hybrid DFT (HSE06) predicts that Ba2MgH2O2 (space group I4/mmm) has a ΔE$_f$ of -1.72 eV/atom.